First-principles data

Ca6ZrSe8 [Fm-3m] (at 4 GPa) was studied in DFT (PBEsol), where its lowest optical phonon at the zone centre (negative if imaginary) equals 73.34 cm⁻¹, its mean electronic relative permittivity equals 6.617, its long-wavelength refractive index (mean over directions) equals 2.572 and its birefringence (extraordinary less ordinary index) equals 0.000.